Calculated properties

1. InGaZnO₄ in the amorphous state, Zn atom (bonded to 4 O at 1.85 to 2.40 Å), defect-free, melt-quenched sample 2: HSE06 on r2SCAN geometries (remark: such values missed their lab check; a learned potential made the glass) zinc-67 quadrupolar coupling C_Q 44.1 MHz
2. amorphous In-Ga-Zn-O (In:Ga:Zn = 1:2:1), Zn atom (bonded to 4 O at 1.94 to 2.06 Å), defect-free, melt-quenched sample 2: r2SCAN with semicore states (remark: such values missed their lab check; a learned potential made the glass) zinc-67 quadrupolar coupling C_Q -19.9 MHz
3. amorphous In-Ga-Zn-O (In:Ga:Zn = 5:1:6), Zn atom (bonded to 4 O; 3.19 Å from the defect) (the lower in coupling of 2 such) at an O vacancy holding two H (charge 0; as two H on metals; the missing O was bonded to 2 In and 1 Ga; nearest metals Ga at 1.8 Å, In at 2.1 Å, Zn at 3.0 Å, In at 3.2 Å and Zn at 3.4 Å): LAK on r2SCAN geometries (remark: such values missed their lab check; a learned potential made the glass; includes a lasting rearrangement of the glass) zinc-67 quadrupolar coupling C_Q -23.3 MHz
4. amorphous ternary oxide containing indium and zinc in a mole ratio of 1 to 3, Zn atom (bonded to 4 O at 1.92 to 2.07 Å), defect-free, melt-quenched sample 2: DFT-r2SCAN (remark: such values missed their lab check; a learned potential made the glass) zinc-67 quadrupolar coupling C_Q -18.5 MHz, quadrupolar asymmetry parameter ηQ 0.34
5. amorphous In-Ga-Zn-O (In:Ga:Zn = 2:1:1), Zn atom (bonded to 4 O at 1.87 to 2.10 Å), defect-free, melt-quenched sample 5: LAK on r2SCAN geometries (remark: such values missed their lab check; a learned potential made the glass) zinc-67 quadrupolar coupling C_Q -21.8 MHz
6. amorphous In-Ga-Zn-O (In:Ga:Zn = 1:1:4), Zn atom (bonded to 4 O; 3.80 Å from the defect) at an O vacancy (charge 0; the missing O was bonded to 1 Ga and 2 Zn; nearest metals Ga at 1.5 Å, Zn at 1.7 Å, Zn at 1.7 Å, Zn at 3.4 Å and Zn at 3.4 Å): LAK on r2SCAN geometries (remark: such values missed their lab check; a learned potential made the glass) zinc-67 quadrupolar coupling C_Q 21.2 MHz
7. amorphous In-Ga-Zn-O (In:Ga:Zn = 1:1:2), Zn atom (bonded to 4 O; 3.18 Å from the defect) at interstitial H (charge -1; as a hydroxyl; nearest metals Zn at 2.5 Å, In at 2.6 Å, Zn at 2.6 Å, Zn at 2.9 Å and Zn at 3.0 Å): LAK on r2SCAN geometries (remark: such values missed their lab check; a learned potential made the glass; it may ionize in a larger cell; metals trap two of the electrons, and in HSE06 such forms are almost never as stable as charge +1; includes a lasting rearrangement of the glass; the sign means little, as η is near 1) zinc-67 quadrupolar coupling C_Q -16.0 MHz
8. amorphous ternary oxide containing indium and zinc in a mole ratio of 1 to 1, Zn atom (bonded to 5 O; 2.51 Å from the defect) at interstitial H (charge +1; as a hydroxyl; nearest metals Zn at 2.2 Å, Zn at 2.4 Å, Zn at 2.5 Å, In at 2.6 Å and In at 2.7 Å): DFT-r2SCAN (remark: such values missed their lab check; a learned potential made the glass; includes a lasting rearrangement of the glass) zinc-67 quadrupolar coupling C_Q 11.5 MHz, quadrupolar asymmetry parameter ηQ 0.35